formula, system, method, angle Cl-Sn-Cl [°]
gaseous SnEt2Cl2⁺, "doublet, cation of: dichlorodiethyltin", ωB97X-D3(BJ), 111